gas-phase reaction BiH2Et → BiH + C2H6 by CCSD(T)//PBE0-D3(BJ) (remark: not checked against measurements; a structure keeps a stray imaginary mode; the products need a change of spin) => activation enthalpy at 298 K (one step) 145.5 kJ/mol
gas-phase conversion of BCl3 to BCl2NH2 via protonolysis by NH3 with release of HCl by ωB97M-V//ωB97X-D3(BJ) (remark: this method missed its lab check on activation energies) => activation enthalpy at 298 K (from separated reactants, singlet path) 16.5 kJ/mol